DFT results

compound & space group & method & result \\
\hline
ScCdAu$_{4}$ & #216 & DFT (r2SCAN) & lowest optical phonon at the zone centre (negative if imaginary) -46.04 cm⁻¹ \\
Bi$_{2}$AsP$_{5}$S$_{12}$ & #6 & HSE06+D3(BJ) & calculated band gap 0.93 eV \\
Cu$_{3}$Cd & #221 & MACE-MPA-0 (machine-learned potential) & volume 14.1 Å³ per atom \\
PdNi$_{2}$AgSn$_{2}$ & #65 & DFT (LDA) & density of states within about 0.2 eV of the Fermi level 0.520 states/eV per atom \\